r2SCAN meta-GGA predicts that LaFe$_4$Al$_8$ (I4/mmm) has a magnetic moment of 0.00 μ_B/atom.